First-principles data

a single gas-phase pair of neutral Sr and Ta atoms (lowest-energy electronic solution found, vs. two non-interacting atoms) was studied in scalar-relativistic CCSD(T) (remark: not checked against measurements; lacks spin-orbit coupling, which matters here), where its potential energy of interaction with the atoms 1.8 Å apart equals 8.344 eV, its potential energy of interaction with the atoms 2 Å apart equals 3.760 eV and its potential energy of interaction with the atoms 2.6 Å apart equals 0.114 eV.
Within scalar-relativistic PBE0, an isolated pair of neutral F and Xe atoms (lowest electronic state found, relative to the separate atoms) (remark: not checked against measurements) is found to have a potential energy of interaction with the atoms 0.2 Å apart of 8766.8 eV, a potential energy of interaction with the atoms 0.25 Å apart of 5400.5 eV, a potential energy of interaction with the atoms 0.3 Å apart of 3574.6 eV, a potential energy of interaction with the atoms 0.35 Å apart of 2494.4 eV, a potential energy of interaction with the atoms 0.4 Å apart of 1784.7 eV and a potential energy of interaction with the atoms 0.45 Å apart of 1291.3 eV.
Within scalar-relativistic r2SCAN, a single gas-phase pair of neutral Si and Cr atoms (lowest-energy electronic solution found, vs. two non-interacting atoms) (remark: not checked against measurements) is found to have a potential energy of interaction with the atoms 0.15 Å apart of 11459.6 eV, a potential energy of interaction with the atoms 0.2 Å apart of 6553.9 eV, a potential energy of interaction with the atoms 0.25 Å apart of 4173.2 eV, a potential energy of interaction with the atoms 0.3 Å apart of 2806.4 eV, a potential energy of interaction with the atoms 0.35 Å apart of 1901.2 eV and a potential energy of interaction with the atoms 0.4 Å apart of 1327.5 eV.
an isolated pair of neutral Cl and Cs atoms (lowest electronic state found, relative to the separate atoms) was studied in scalar-relativistic Hartree-Fock (remark: not checked against measurements), where its potential energy of interaction with the atoms 2 Å apart equals 3.785 eV, its potential energy of interaction with the atoms 2.2 Å apart equals 0.134 eV and its potential energy of interaction with the atoms 2.4 Å apart equals -1.849 eV.
an isolated pair of neutral Be and Ti atoms (lowest electronic state found, relative to the separate atoms) was studied in scalar-relativistic Hartree-Fock (remark: not checked against measurements), where its potential energy of interaction with the atoms 0.07 Å apart equals 11176.6 eV, its potential energy of interaction with the atoms 0.1 Å apart equals 6611.2 eV, its potential energy of interaction with the atoms 0.125 Å apart equals 4660.2 eV, its potential energy of interaction with the atoms 0.15 Å apart equals 3457.6 eV, its potential energy of interaction with the atoms 0.2 Å apart equals 2078.5 eV and its potential energy of interaction with the atoms 0.25 Å apart equals 1327.0 eV.
Within scalar-relativistic Hartree-Fock, an isolated pair of neutral Si and Lu atoms (lowest electronic state found, relative to the separate atoms) (remark: not checked against measurements) is found to have a potential energy of interaction with the atoms 2 Å apart of 1.859 eV and a potential energy of interaction with the atoms 2.2 Å apart of -0.329 eV.
Within scalar-relativistic PBE0, a single gas-phase pair of neutral Ar and Cd atoms (lowest-energy electronic solution found, vs. two non-interacting atoms) (remark: not checked against measurements) is found to have a potential energy of interaction with the atoms 3.5 Å apart of 0.039 eV.
Within scalar-relativistic LDA, a single gas-phase pair of neutral O and Os atoms (lowest-energy electronic solution found, vs. two non-interacting atoms) (remark: not checked against measurements; lacks spin-orbit coupling, which matters here) is found to have a potential energy of interaction with the atoms 0.8 Å apart of 142.3 eV, a potential energy of interaction with the atoms 0.9 Å apart of 77.00 eV, a potential energy of interaction with the atoms 1 Å apart of 39.88 eV, a potential energy of interaction with the atoms 1.1 Å apart of 18.16 eV, a potential energy of interaction with the atoms 1.2 Å apart of 5.411 eV and a potential energy of interaction with the atoms 1.3 Å apart of -1.824 eV.
a single gas-phase pair of neutral N and Mo atoms (lowest-energy electronic solution found, vs. two non-interacting atoms) was studied in scalar-relativistic PBE0 (remark: not checked against measurements), where its potential energy of interaction with the atoms 1 Å apart equals 31.18 eV, its potential energy of interaction with the atoms 1.1 Å apart equals 14.77 eV, its potential energy of interaction with the atoms 1.2 Å apart equals 5.257 eV, its potential energy of interaction with the atoms 1.3 Å apart equals -0.215 eV, its potential energy of interaction with the atoms 1.4 Å apart equals -3.204 eV and its potential energy of interaction with the atoms 1.5 Å apart equals -4.612 eV.
Within scalar-relativistic PBE0, an isolated pair of neutral Ar and Ti atoms (lowest electronic state found, relative to the separate atoms) (remark: not checked against measurements) is found to have a potential energy of interaction with the atoms 1.8 Å apart of 4.144 eV, a potential energy of interaction with the atoms 2 Å apart of 1.969 eV, a potential energy of interaction with the atoms 2.2 Å apart of 0.923 eV, a potential energy of interaction with the atoms 2.4 Å apart of 0.467 eV, a potential energy of interaction with the atoms 2.6 Å apart of 0.274 eV and a potential energy of interaction with the atoms 2.8 Å apart of 0.189 eV.
Within scalar-relativistic LDA, an isolated pair of neutral H and B atoms (lowest electronic state found, relative to the separate atoms) (remark: not checked against measurements) is found to have a potential energy of interaction with the atoms 0.25 Å apart of 111.9 eV, a potential energy of interaction with the atoms 0.3 Å apart of 79.94 eV, a potential energy of interaction with the atoms 0.35 Å apart of 58.09 eV, a potential energy of interaction with the atoms 0.4 Å apart of 42.44 eV, a potential energy of interaction with the atoms 0.45 Å apart of 30.92 eV and a potential energy of interaction with the atoms 0.5 Å apart of 22.32 eV.
Within scalar-relativistic ωB97M-V, a single gas-phase pair of neutral Tc and I atoms (lowest-energy electronic solution found, vs. two non-interacting atoms) (remark: not checked against measurements) is found to have a potential energy of interaction with the atoms 0.8 Å apart of 644.0 eV, a potential energy of interaction with the atoms 0.9 Å apart of 409.5 eV, a potential energy of interaction with the atoms 1 Å apart of 267.9 eV, a potential energy of interaction with the atoms 1.1 Å apart of 177.2 eV, a potential energy of interaction with the atoms 1.2 Å apart of 117.4 eV and a potential energy of interaction with the atoms 1.3 Å apart of 78.44 eV.
a single gas-phase pair of neutral Cu and Se atoms (lowest-energy electronic solution found, vs. two non-interacting atoms) was studied in scalar-relativistic r2SCAN (remark: not checked against measurements), where its potential energy of interaction with the atoms 0.6 Å apart equals 863.9 eV, its potential energy of interaction with the atoms 0.7 Å apart equals 502.6 eV, its potential energy of interaction with the atoms 0.8 Å apart equals 290.3 eV, its potential energy of interaction with the atoms 0.9 Å apart equals 166.1 eV, its potential energy of interaction with the atoms 1 Å apart equals 97.75 eV and its potential energy of interaction with the atoms 1.1 Å apart equals 59.08 eV.
a single gas-phase pair of neutral He and Hf atoms (lowest-energy electronic solution found, vs. two non-interacting atoms) was studied in scalar-relativistic Hartree-Fock (remark: not checked against measurements), where its potential energy of interaction with the atoms 0.1 Å apart equals 8955.3 eV, its potential energy of interaction with the atoms 0.125 Å apart equals 6133.5 eV, its potential energy of interaction with the atoms 0.15 Å apart equals 4397.9 eV, its potential energy of interaction with the atoms 0.2 Å apart equals 2445.0 eV, its potential energy of interaction with the atoms 0.25 Å apart equals 1476.6 eV and its potential energy of interaction with the atoms 0.3 Å apart equals 957.9 eV.
Within scalar-relativistic CCSD(T), a single gas-phase pair of neutral Xe and Os atoms (lowest-energy electronic solution found, vs. two non-interacting atoms) (remark: not checked against measurements; lacks spin-orbit coupling, which matters here) is found to have a potential energy of interaction with the atoms 2 Å apart of 5.328 eV, a potential energy of interaction with the atoms 2.4 Å apart of 1.370 eV, a potential energy of interaction with the atoms 2.6 Å apart of 0.725 eV, a potential energy of interaction with the atoms 2.8 Å apart of 0.427 eV, a potential energy of interaction with the atoms 3 Å apart of 0.264 eV and a potential energy of interaction with the atoms 3.25 Å apart of 0.136 eV.
a single gas-phase pair of neutral Sn and Lu atoms (lowest-energy electronic solution found, vs. two non-interacting atoms) was studied in scalar-relativistic PBE0 (remark: not checked against measurements), where its potential energy of interaction with the atoms 0.4 Å apart equals 7902.2 eV, its potential energy of interaction with the atoms 0.45 Å apart equals 5436.0 eV, its potential energy of interaction with the atoms 0.5 Å apart equals 3838.1 eV, its potential energy of interaction with the atoms 0.6 Å apart equals 2069.5 eV, its potential energy of interaction with the atoms 0.7 Å apart equals 1182.3 eV and its potential energy of interaction with the atoms 0.8 Å apart equals 693.4 eV.